the reaction NiCl2* + Si* → NiCl* + SiCl* on Ni/Si-terminated NiSi(111) precovered with 2.6 Si per nm², 1.16 nm² cell by r2SCAN+rVV10//rev-vdW-DF2 (remark: the same calculation in rev-vdW-DF2 missed its lab check on clean surfaces' barriers; it may split as it lands) -> ΔE‡ from the separately adsorbed reactants 0.45 eV
α-quartz GeO2 [P3121], S on O's site, net spin 0 μB at charge +2 and 1 μB at charge +1, in a metastable form at charge +2 by DFT (r2SCAN) (remark: the same atoms are lower as another defect; one vibration describes it poorly; from an extrapolated curve; such values missed their lab check) -> HR factor, q = +2, starting at the q = +1 geometry 47
luzonite Ga3AlAs4 [P-43m], P on Ga's site, an ordered alloy by G₀W₀@r2SCAN + r2SCAN relaxation energies (remark: a charge may not be stable; not converged with the cell's size; not checked against measurements) -> ε(-/0) − Ev 1.76 eV
dissociation of adsorbed TiBr4 into adsorbed TiBr3 and Br on the H-covered, Al-terminated Al3Ti(110) surface (17.1 H nm⁻²), slab cell with a surface area of 1.4 nm² by harmonic transition-state theory on RPBE//rev-vdW-DF2 (remark: the layer rearranges into a higher form than its reference, and a lower one may exist; the search may have missed a lower arrangement of the layer; may be too fast, as any rise to the separated fragments isn't counted) -> log10 of the forward rate coefficient in s⁻¹ at 200 °C 4.9, log10 of the forward rate coefficient in s⁻¹ at 300 °C 6.3, log10 of the forward rate coefficient in s⁻¹ at 400 °C 7.2